{"compound": "a-In–Ga–Zn–O with cation ratio In:Ga:Zn = 2:1:1", "system": "Zn atom (bonded to 6 O; 3.53 Å from the defect) at interstitial H (charge -1; as a hydroxyl; nearest metals Ga at 2.2 Å, Zn at 2.3 Å, In at 2.4 Å, In at 3.0 Å and In at 3.0 Å)", "method": "HSE06 on r²SCAN geometries", "remark": "such values missed their lab check; a learned potential made the glass; it may ionize in a larger cell; metals trap two of the electrons, and in HSE06 such forms are almost never as stable as charge +1", "quadrupole coupling C_Q of ⁶⁷Zn [MHz]": 10.3}
{"compound": "a-In–Ga–Zn–O with cation ratio In:Ga:Zn = 1:3:6", "system": "Zn atom (bonded to 5 O; to 4 O without the defect; 2.40 Å from the defect) at interstitial H (charge -1; as a hydroxyl; nearest metals Zn at 2.4 Å, In at 2.6 Å, Ga at 2.6 Å, Ga at 2.6 Å and Zn at 2.7 Å)", "method": "HSE06 on r²SCAN geometries", "remark": "such values missed their lab check; a learned potential made the glass; metals trap two of the electrons, and in HSE06 such forms are almost never as stable as charge +1", "quadrupole coupling C_Q of ⁶⁷Zn [MHz]": -38.2}